First-principles data

Compound; Case; Theory; Remark; Binding energy E_b of the xenon 3d5/2 level with respect to the vacuum level of the surface without adsorbates (calibrated to one measured line) [eV]
hydroxylated anatase TiO₂(001) slab with 4.7 terminally bound OH per nm² of surface; Xe atom (bonded to 2 F) of intact adsorbed XeF2, adsorption density 0.78 nm⁻²; HSE06 ΔSCF on r2SCAN+rVV10 geometries; "its lab check passed, but had no case like this; the real surface's full reconstruction is left out; at best metastable, as a reacted form is lower; less sure, as electrons probably drifted into a level that the hole pulls down"; 678.55